amorphous SiO2 with 4.1 OH per nm², reaction O-H* + ZrCl4 → O-ZrCl3* + HCl at a full inhibitor layer of (dimethylamino)trimethylsilane (bound by SiMe3(NMe2) + H* → SiC3H9* + C2H7N; 2.8 per nm²), less one molecule per cell,, 1.45 nm² cell, gas at 10 Pa by transition-state theory on HSE06-D3(BJ)//r2SCAN+rVV10 (remark: not checked against measurements; one patch of a glass that a learned potential made; the slab has a lower form; with estimated vibrations) -> log10 of the net rate per site in s⁻¹, ignoring competing reactions (150 °C) 3.5, log10 of the net rate per site in s⁻¹, ignoring competing reactions (250 °C) 2.8, log10 of the net rate per site in s⁻¹, ignoring competing reactions (350 °C) 2.3
hydroxylated m-ZrO$_2$($\bar{1}$11) surface (4.5 bridging OH/nm²), reaction SiMe3(NMe2) → SiMe3* + NMe2* (SiMe3(NMe2) = (dimethylamino)trimethylsilane), surface cell area 1.33 nm², p = 10 Pa by transition-state theory on rev-vdW-DF2//r2SCAN+rVV10 (remark: this method missed its lab check on sticking probabilities; includes a rearrangement of the surface; the product can fall back, so it assumes a further step that takes 1 s; the saddle may be that of another motion; with estimated vibrations) -> log10 of the net rate per site in s⁻¹, ignoring competing reactions (150 °C) -10.0, log10 of the net rate per site in s⁻¹, ignoring competing reactions (250 °C) -11.1, log10 of the net rate per site in s⁻¹, ignoring competing reactions (350 °C) -11.8, log10 of the net rate per site in s⁻¹, ignoring competing reactions (450 °C) -12.4
bare (100) face of TiN, reaction hexyne → C6H9* + H* (by C-H scission, with the H going to the surface's N; hexyne = 3-hexyne), surface cell area 1.16 nm², p = 10 Pa by transition-state theory on rev-vdW-DF2//r2SCAN+rVV10 (remark: this method missed its lab check on sticking probabilities; the product can fall back, so it assumes a further step that takes 1 s; with estimated vibrations) -> log10 of the net rate per site in s⁻¹, ignoring competing reactions (150 °C) -11.0, log10 of the net rate per site in s⁻¹, ignoring competing reactions (250 °C) -11.5, log10 of the net rate per site in s⁻¹, ignoring competing reactions (350 °C) -11.8, log10 of the net rate per site in s⁻¹, ignoring competing reactions (450 °C) -11.9
amorphous HfO2 with 6.7 OH per nm², reaction O-H* + HfCp2Cl2 → O-Hf(C5H5)Cl2* + CpH (HfCp2Cl2 = dichlorobis(cyclopentadienyl)hafnium) at a full inhibitor layer of acetylacetone (enol) (bound by Hacac + OH* → C5H7O2* + H2O; 3.3 per nm²), 1.19 nm² cell, gas at 10 Pa by transition-state theory on optB88-vdW//r2SCAN+rVV10 (remark: not checked against measurements; from a constrained structure, not a true saddle; one patch of a glass that a learned potential made; the final products' energy is unknown; with estimated vibrations) -> log10 of the net rate per site in s⁻¹, ignoring competing reactions (150 °C) -40.0, log10 of the net rate per site in s⁻¹, ignoring competing reactions (250 °C) -32.8, log10 of the net rate per site in s⁻¹, ignoring competing reactions (350 °C) -27.9
clean (110) surface of molybdenum, reaction Ru(EtCp)2 → C14H17Ru* + H* (by C-H scission; Ru(EtCp)2 = bis(ethylcyclopentadienyl)ruthenium) at a full inhibitor layer of acetic acid (bound by AcOH → C2H3O* + O* + ½ H2; 3.9 per nm²), less one molecule per cell,, surface cell area 1.54 nm², p = 10 Pa by transition-state theory on rev-vdW-DF2//r2SCAN+rVV10 (remark: not checked against measurements; assumes that the H is carried off; with estimated vibrations) -> log10 of the net rate per site in s⁻¹, ignoring competing reactions (150 °C) 1.4, log10 of the net rate per site in s⁻¹, ignoring competing reactions (250 °C) 0.8, log10 of the net rate per site in s⁻¹, ignoring competing reactions (350 °C) 0.5
a-Si$_3$N$_4$ with an areal density of 4.3 per nm² for NH$_2$ and 4.3 per nm² for NH, reaction N-H* + Hf(NMe2)4 → N-Hf(NMe2)3* + HNMe2 (Hf(NMe2)4 = tetrakis(dimethylamido)hafnium) at a full inhibitor layer of CF3COOH (bound by CF3COOH + NH2* → C2O2F3* + NH3; 3.4 per nm²), surface cell area 1.16 nm², p = 10 Pa by transition-state theory on r2SCAN+rVV10 (remark: not checked against measurements; its edge-sharing tetrahedra may be unusually reactive; one patch of a glass that a learned potential made; the slab has a lower form; with estimated vibrations) -> log10 of the net rate per site in s⁻¹, ignoring competing reactions (150 °C) -13.2, log10 of the net rate per site in s⁻¹, ignoring competing reactions (250 °C) -11.8, log10 of the net rate per site in s⁻¹, ignoring competing reactions (350 °C) -10.9
clean (110) surface of tungsten, reaction Hf(NMe2)4 → C8H23HfN4* + H* (by C-H scission; Hf(NMe2)4 = tetrakis(dimethylamido)hafnium) at a full inhibitor layer of 2,2,6,6-tetramethyl-3,5-heptanedione (enol) (bound by Hthd → C11H19O2* + ½ H2; 1.3 per nm²), surface cell area 1.48 nm², p = 10 Pa by transition-state theory on r2SCAN+rVV10 (remark: not checked against measurements; assumes that the H is carried off; other bonds change too; with estimated vibrations) -> log10 of the net rate per site in s⁻¹, ignoring competing reactions (150 °C) -7.9, log10 of the net rate per site in s⁻¹, ignoring competing reactions (250 °C) -7.7, log10 of the net rate per site in s⁻¹, ignoring competing reactions (350 °C) -7.5
amorphous Al$_2$O$_3$ with 7.2 OH/nm², reaction acetone → C3H5O* + H* (as an enolate), surface cell area 1.11 nm², p = 10 Pa by transition-state theory on r2SCAN+rVV10 (remark: this method missed its lab check on sticking probabilities; a lower path may exist; includes a surface proton's move; one patch of a glass that a learned potential made; other bonds change too; the product can fall back, so it assumes a further step that takes 1 s; the slab has a lower form; with estimated vibrations) -> log10 of the net rate per site in s⁻¹, ignoring competing reactions (150 °C) -8.7, log10 of the net rate per site in s⁻¹, ignoring competing reactions (250 °C) -9.9, log10 of the net rate per site in s⁻¹, ignoring competing reactions (350 °C) -10.8, log10 of the net rate per site in s⁻¹, ignoring competing reactions (450 °C) -11.4
clean (111) surface of copper, reaction RuO4 → RuO3* + O* at a full inhibitor layer of 3-hexyne (bound by hexyne → C6H9* + ½ H2; 2.7 per nm²), surface cell area 1.48 nm², p = 10 Pa by transition-state theory on rev-vdW-DF2//r2SCAN+rVV10 (remark: not checked against measurements; the inhibitors move aside, over an unknown barrier; the product can fall back, so it assumes a further step that takes 1 s; with estimated vibrations) -> log10 of the net rate per site in s⁻¹, ignoring competing reactions (150 °C) -3.9, log10 of the net rate per site in s⁻¹, ignoring competing reactions (250 °C) -3.0, log10 of the net rate per site in s⁻¹, ignoring competing reactions (350 °C) -2.4
amorphous Ta$_2$O$_5$ with 4.7 OH/nm², reaction BuPO3H2 → O2P(OH)Bu* + H* (by O-H scission; BuPO3H2 = butylphosphonic acid), surface cell area 1.27 nm², p = 10 Pa by transition-state theory on ωB97M-V//r2SCAN+rVV10 (remark: r2SCAN+rVV10 missed its lab check on sticking probabilities; one patch of a glass that a learned potential made; the product can fall back, so it assumes a further step that takes 1 s; the slab has a lower form; with estimated vibrations) -> log10 of the net rate per site in s⁻¹, ignoring competing reactions (150 °C) -3.7, log10 of the net rate per site in s⁻¹, ignoring competing reactions (250 °C) -2.9, log10 of the net rate per site in s⁻¹, ignoring competing reactions (350 °C) -2.4, log10 of the net rate per site in s⁻¹, ignoring competing reactions (450 °C) -3.5
clean (0001) surface of ruthenium, reaction [C4H11O3P]* + Ru(tmm)(CO)3 → [C4H11O3P]Ru(tmm)(CO)2* + CO (Ru(tmm)(CO)3 = tricarbonyl(trimethylenemethane)ruthenium) at a full inhibitor layer of butylphosphonic acid (bound by BuPO3H2 → PC4H10O3* + ½ H2; 5.7 per nm²), less one molecule per cell,, surface cell area 1.57 nm², p = 10 Pa by transition-state theory on rev-vdW-DF2//r2SCAN+rVV10 (remark: not checked against measurements; from a constrained structure, not a true saddle; the final products' energy is unknown; the reference layer relaxed to a lower form; with estimated vibrations) -> log10 of the net rate per site in s⁻¹, ignoring competing reactions (150 °C) -46.8, log10 of the net rate per site in s⁻¹, ignoring competing reactions (250 °C) -38.1, log10 of the net rate per site in s⁻¹, ignoring competing reactions (350 °C) -32.2
Cu$_2$O(100) with 5.6 bridging OH/nm² (model of native copper oxide), reaction O-H* + Ru(tmm)(CO)3 → O-Ru(CO)3(tmm·H)* (Ru(tmm)(CO)3 = tricarbonyl(trimethylenemethane)ruthenium) at a full inhibitor layer of acetic acid (bound by AcOH + OH* → C2H3O2* + H2O; 5.6 per nm²), less one molecule per cell,, surface cell area 1.43 nm², p = 10 Pa by transition-state theory on rev-vdW-DF2//r2SCAN+rVV10 (remark: not checked against measurements; other bonds change too; the product can fall back, so it assumes a further step that takes 1 s; with estimated vibrations) -> log10 of the net rate per site in s⁻¹, ignoring competing reactions (150 °C) -27.1, log10 of the net rate per site in s⁻¹, ignoring competing reactions (250 °C) -24.6, log10 of the net rate per site in s⁻¹, ignoring competing reactions (350 °C) -22.8
AlN(0001) with 3/4 ML NH$_2$ and 1/4 ML NH$_3$ on the top-layer Al atoms, reaction N-H* + Ru(C6H6)(chd) → N-Ru(C6H6)(chd·H)* (Ru(C6H6)(chd) = (benzene)(1,3-cyclohexadiene)ruthenium), surface cell area 1.00 nm², p = 10 Pa by transition-state theory on r2SCAN+rVV10 (remark: this method missed its lab check on sticking probabilities; a lower path may exist; includes a surface proton's move; the polar slab has an unscreened field; the product can fall back, so it assumes a further step that takes 1 s) -> log10 of the net rate per site in s⁻¹, ignoring competing reactions (150 °C) -24.2, log10 of the net rate per site in s⁻¹, ignoring competing reactions (250 °C) -22.4, log10 of the net rate per site in s⁻¹, ignoring competing reactions (350 °C) -21.3, log10 of the net rate per site in s⁻¹, ignoring competing reactions (450 °C) -20.4
clean (111) surface of platinum, reaction MoCl5 → MoCl4* + Cl* at a full inhibitor layer of ethanol (bound by EtOH → C2H5O* + ½ H2; 4.2 per nm²), surface cell area 1.67 nm², p = 10 Pa by transition-state theory on optB88-vdW//r2SCAN+rVV10 (remark: not checked against measurements; from a constrained structure, not a true saddle; the product can fall back, so it assumes a further step that takes 1 s; the reference layer relaxed to a lower form; with estimated vibrations) -> log10 of the net rate per site in s⁻¹, ignoring competing reactions (250 °C) -5.8, log10 of the net rate per site in s⁻¹, ignoring competing reactions (400 °C) -7.5, log10 of the net rate per site in s⁻¹, ignoring competing reactions (550 °C) -8.6
Si(100)-(2×1) with two H per dimer, one on each dimer atom, reaction RuCpEt(CO)2 → Ru(C5H5)(CO)2* + Et* (opening one of the surface's Si-Si bonds; RuCpEt(CO)2 = dicarbonyl(cyclopentadienyl)(ethyl)ruthenium), surface cell area 1.18 nm², p = 10 Pa by transition-state theory on HSE06-D3(BJ)//r2SCAN+rVV10 (remark: r2SCAN+rVV10 missed its lab check on sticking probabilities; with estimated vibrations) -> log10 of the net rate per site in s⁻¹, ignoring competing reactions (150 °C) -20.1, log10 of the net rate per site in s⁻¹, ignoring competing reactions (250 °C) -16.4, log10 of the net rate per site in s⁻¹, ignoring competing reactions (350 °C) -13.8, log10 of the net rate per site in s⁻¹, ignoring competing reactions (450 °C) -11.9
amorphous WO3 with 4.1 OH per nm² (a model of tungsten's native oxide), reaction O-H* + MoO2Cl2 → O-MoO2Cl* + HCl at a full inhibitor layer of bis(dimethylamino)dimethylsilane (bound by SiMe2(NMe2)2 + 2 H* → SiC4H13N* + C2H7N; 2.0 per nm²), less one molecule per cell,, 1.46 nm² cell, gas at 10 Pa by transition-state theory on ωB97M-V//r2SCAN+rVV10 (remark: not checked against measurements; from a constrained structure, not a true saddle; one patch of a glass that a learned potential made; with estimated vibrations) -> log10 of the net rate per site in s⁻¹, ignoring competing reactions (250 °C) 4.1, log10 of the net rate per site in s⁻¹, ignoring competing reactions (400 °C) 3.4, log10 of the net rate per site in s⁻¹, ignoring competing reactions (550 °C) 2.7